Task: estimate the rev-vdW-DF2 with spin-orbit coupling result for 5L WSe2 (AbA/CaC/AbA/CaC/AbA stacking) (site order: bottom to top, uppercase = anion) (remark: not checked against measurements).
Answer: conduction band minimum relative to the vacuum above (at 0.56 of the way from Γ to K) -4.151 eV, share of the conduction band minimum on layer 1 from the bottom 9 %, share of the conduction band minimum on layer 2 from the bottom 28 %, share of the conduction band minimum on layer 3 from the bottom 27 %, share of the conduction band minimum on layer 4 from the bottom 28 % and share of the conduction band minimum on layer 5 from the bottom 9 %

Task: estimate the r2SCAN+rVV10 result for a 5-layer stack of BN in Ab Bc Cb Bc Ab stacking (site order: bottom to top, uppercase = anion) (remark: not checked against measurements).
Answer: conduction band minimum relative to the vacuum above (at M) -1.386 eV, share of the conduction band minimum on layer 1 from the bottom 6 %, share of the conduction band minimum on layer 2 from the bottom 23 %, share of the conduction band minimum on layer 3 from the bottom 42 %, share of the conduction band minimum on layer 4 from the bottom 23 % and share of the conduction band minimum on layer 5 from the bottom 6 %

Q: What does r2SCAN+rVV10 give for 5L WS2 (AbA/CaC/AbA/CaC/AbA stacking) (site order: bottom to top, uppercase = anion) (remark: not checked against measurements)?
A: The conduction band minimum relative to the vacuum above (at 0.53 of the way from Γ to K) is -4.086 eV, the share of the conduction band minimum on layer 1 from the bottom is 8 %, the share of the conduction band minimum on layer 2 from the bottom is 28 %, the share of the conduction band minimum on layer 3 from the bottom is 28 %, the share of the conduction band minimum on layer 4 from the bottom is 28 % and the share of the conduction band minimum on layer 5 from the bottom is 8 %.

Q: What does rev-vdW-DF2 with spin-orbit coupling give for a 5-layer stack of MoS2 in AbA CaC BcB CaC AbA stacking (site order: bottom to top, uppercase = anion) (remark: not checked against measurements)?
A: The conduction band minimum relative to the vacuum above (at 0.56 of the way from Γ to K) is -4.680 eV, the share of the conduction band minimum on layer 1 from the bottom is 5 %, the share of the conduction band minimum on layer 2 from the bottom is 23 %, the share of the conduction band minimum on layer 3 from the bottom is 44 %, the share of the conduction band minimum on layer 4 from the bottom is 23 % and the share of the conduction band minimum on layer 5 from the bottom is 5 %.